Calculated properties

formula, space group, case, method, mh* (harmonic average over directions) [m₀], E(ε) − E(0) [meV/atom], uniaxial stress (tension positive) [GPa]
Sr2TiSnO6, Fm-3m, +2% uniaxial strain along [110], PBEsol, 1.101, 3.606, 4.782